Computed values

Crystal & Symmetry & Theory & Result \\
\hline
monoclinic KTl$_2$WCl$_8$ & P2/m & r2SCAN+U+rVV10 & 3p-projected electron count per K site in the occupied bands 6.0; band center ε_3p − E$_{VBM}$ of occupied K states -12.29 eV; 6s-projected electron count per Tl site in the occupied bands 1.9; band center ε_6s − E$_{VBM}$ of occupied Tl states -3.30 eV; 6p-projected electron count per Tl site in the occupied bands 0.8; 5d-projected electron count per W site in the occupied bands 4.2 \\
LaRh3Sn2 & P6/mmm & r2SCAN & 5s-projected electron count per Sn site in the occupied bands 1.3; Sn 5s-band center vs. E$_F$ (occupied states) -8.28 eV; 5p-projected electron count per Sn site in the occupied bands 2.6; Sn 5p-band center vs. E$_F$ (occupied states) -3.56 eV \\
tetragonal YIr$_2$Ge$_2$ & I4/mmm & r2SCAN & 4d-projected electron count per Y site in the occupied bands 2.1; Y 4d-band center vs. E$_F$ (occupied states) -3.12 eV; 5d-projected electron count per Ir site in the occupied bands 8.1; Ir 5d-band center vs. E$_F$ (occupied states) -3.53 eV; 4s-projected electron count per Ge site in the occupied bands 1.3; Ge 4s-band center vs. E$_F$ (occupied states) -10.27 eV \\
SrHg3 & P63/mmc & r2SCAN & 5d-projected electron count per Hg site in the occupied bands 10; Hg 5d-band center vs. E$_F$ (occupied states) -7.60 eV \\
monoclinic Hf$_2$Ti$_4$In$_3$N$_3$ & C2/c & r2SCAN & 5p-projected electron count per In site in the occupied bands 2.3; In 5p-band center vs. E$_F$ (occupied states) -3.31 eV; 2p-projected electron count per N site in the occupied bands 4.1; N 2p-band center vs. E$_F$ (occupied states) -5.74 eV \\
hexagonal Mg$_3$IrPd$_2$Ga$_3$ & P$\bar{6}$2m & r2SCAN & 5d-projected electron count per Ir site in the occupied bands 8.2; Ir 5d-band center vs. E$_F$ (occupied states) -3.05 eV; 4d-projected electron count per Pd site in the occupied bands 9.5; Pd 4d-band center vs. E$_F$ (occupied states) -3.37 eV; 4s-projected electron count per Ga site in the occupied bands 1.3; Ga 4s-band center vs. E$_F$ (occupied states) -6.66 eV \\
orthorhombic CrO$_3$ & Pnma & r2SCAN+rVV10 & 3d-projected electron count per Cr site in the occupied bands 3.9; band center ε_3d − E$_{VBM}$ of occupied Cr states -3.80 eV; 2p-projected electron count per O site in the occupied bands 4.5; band center ε_2p − E$_{VBM}$ of occupied O states -2.37 eV \\
In3Ga & P4/mmm & r2SCAN & 5s-projected electron count per In site in the occupied bands 1.3; In 5s-band center vs. E$_F$ (occupied states) -4.55 eV; 5p-projected electron count per In site in the occupied bands 1.7; In 5p-band center vs. E$_F$ (occupied states) -3.79 eV; 4s-projected electron count per Ga site in the occupied bands 1.4; Ga 4s-band center vs. E$_F$ (occupied states) -4.99 eV \\
tetragonal BaPb$_2$IF$_5$ & P4/nmm & r2SCAN & 5p-projected electron count per Ba site in the occupied bands 6.0; band center ε_5p − E$_{VBM}$ of occupied Ba states -10.87 eV; 6s-projected electron count per Pb site in the occupied bands 1.9; band center ε_6s − E$_{VBM}$ of occupied Pb states -5.66 eV; 6p-projected electron count per Pb site in the occupied bands 0.9; band center ε_6p − E$_{VBM}$ of occupied Pb states -3.58 eV \\
CrAuSn4 & P4/mcc & r2SCAN & 5p-projected electron count per Sn site in the occupied bands 2.5; Sn 5p-band center vs. E$_F$ (occupied states) -3.31 eV \\
monoclinic Rb$_2$LaYS$_4$ & P2/m & r2SCAN+rVV10 & 3p-projected electron count per S site in the occupied bands 4.9; band center ε_3p − E$_{VBM}$ of occupied S states -1.16 eV \\
tetragonal RhHg$_2$ & P4/mmm & r2SCAN & 4d-projected electron count per Rh site in the occupied bands 8.7; Rh 4d-band center vs. E$_F$ (occupied states) -1.78 eV; 5d-projected electron count per Hg site in the occupied bands 9.9; Hg 5d-band center vs. E$_F$ (occupied states) -7.27 eV \\
tetragonal Zr$_5$Fe$_2$Bi & I4/mcm & r2SCAN & 6p-projected electron count per Bi site in the occupied bands 3.7; Bi 6p-band center vs. E$_F$ (occupied states) -3.49 eV \\
rhombohedral NaEuS$_2$ & R$\bar{3}$m & r2SCAN & 5d-projected electron count per Eu site in the occupied bands 1.8; 4f-projected electron count per Eu site in the occupied bands 6.4; Eu 4f-band center vs. E$_F$ (occupied states) -0.91 eV; 3p-projected electron count per S site in the occupied bands 4.8; S 3p-band center vs. E$_F$ (occupied states) -1.59 eV \\
monoclinic Ca$_8$PtAg$_2$ & C2/m & r2SCAN & 5d-projected electron count per Pt site in the occupied bands 9.5; Pt 5d-band center vs. E$_F$ (occupied states) -2.99 eV; 4d-projected electron count per Ag site in the occupied bands 9.9; Ag 4d-band center vs. E$_F$ (occupied states) -4.95 eV \\
cubic ErCu4Au & F-43m & r2SCAN & 5d-projected electron count per Er site in the occupied bands 2.6; Er 5d-band center vs. E$_F$ (occupied states) -2.98 eV; 3d-projected electron count per Cu site in the occupied bands 9.7; Cu 3d-band center vs. E$_F$ (occupied states) -3.09 eV; 5d-projected electron count per Au site in the occupied bands 9.6; Au 5d-band center vs. E$_F$ (occupied states) -4.90 eV \\
hexagonal CaCo$_3$Rh$_3$As$_4$ & P$\bar{6}$m2 & r2SCAN & 4p-projected electron count per As site in the occupied bands 3.7; As 4p-band center vs. E$_F$ (occupied states) -4.72 eV \\
MgAu2In2 & Pmmn & r2SCAN & 5d-projected electron count per Au site in the occupied bands 9.7; Au 5d-band center vs. E$_F$ (occupied states) -5.20 eV; 5s-projected electron count per In site in the occupied bands 1.3; In 5s-band center vs. E$_F$ (occupied states) -5.77 eV; 5p-projected electron count per In site in the occupied bands 2.4; In 5p-band center vs. E$_F$ (occupied states) -3.42 eV \\
tetragonal TbScGe & I4/mmm & r2SCAN & 5d-projected electron count per Tb site in the occupied bands 2.1; Tb 5d-band center vs. E$_F$ (occupied states) -1.77 eV; 3d-projected electron count per Sc site in the occupied bands 1.8; Sc 3d-band center vs. E$_F$ (occupied states) -1.53 eV; 4s-projected electron count per Ge site in the occupied bands 1.4; Ge 4s-band center vs. E$_F$ (occupied states) -8.47 eV \\
rhombohedral CePa$_2$O$_7$ & R$\bar{3}$m & r2SCAN & 5f-projected electron count per Pa site in the occupied bands 1.4; band center ε_5f − E$_{VBM}$ of occupied Pa states -1.65 eV; 2p-projected electron count per O site in the occupied bands 4.6; band center ε_2p − E$_{VBM}$ of occupied O states -2.07 eV \\
orthorhombic ZnTaNbO$_6$ & P2$_1$2$_1$2 & r2SCAN & 3d-projected electron count per Zn site in the occupied bands 9.9; band center ε_3d − E$_{VBM}$ of occupied Zn states -3.82 eV; 5d-projected electron count per Ta site in the occupied bands 2.3; band center ε_5d − E$_{VBM}$ of occupied Ta states -3.62 eV; 4d-projected electron count per Nb site in the occupied bands 2.5; band center ε_4d − E$_{VBM}$ of occupied Nb states -3.63 eV \\
monoclinic C$_{17}$H$_{10}$F$_5$FeNO & P2$_1$ & r2SCAN+rVV10 & 2p-projected electron count per C site in the occupied bands 2.6; band center ε_2p − E$_{VBM}$ of occupied C states -5.86 eV; 2p-projected electron count per O site in the occupied bands 4.6; band center ε_2p − E$_{VBM}$ of occupied O states -5.88 eV; 2p-projected electron count per F site in the occupied bands 5.0; band center ε_2p − E$_{VBM}$ of occupied F states -7.40 eV \\
orthorhombic CaLaPtAg & Amm2 & r2SCAN & 5d-projected electron count per La site in the occupied bands 2.3; La 5d-band center vs. E$_F$ (occupied states) -2.40 eV; 4f-projected electron count per La site in the occupied bands 0.2; La 4f-band center vs. E$_F$ (occupied states) -2.20 eV; 5d-projected electron count per Pt site in the occupied bands 9.1; Pt 5d-band center vs. E$_F$ (occupied states) -3.20 eV \\
monoclinic Y4RhTeSe2 & P2/m & r2SCAN+rVV10 & 4d-projected electron count per Y site in the occupied bands 2.0; Y 4d-band center vs. E$_F$ (occupied states) -2.99 eV; 4d-projected electron count per Rh site in the occupied bands 8.4; Rh 4d-band center vs. E$_F$ (occupied states) -2.46 eV; 5s-projected electron count per Te site in the occupied bands 1.6; Te 5s-band center vs. E$_F$ (occupied states) -12.66 eV \\